DFT results

1. dissociative ionization of gaseous AlHF into AlF + H⁺ + 2 e⁻ by electron impact: ωB97M-V//ωB97X-D3(BJ) (remark: not checked against measurements) minimum energy thermochemically required for the reaction at 0 K 14.67 eV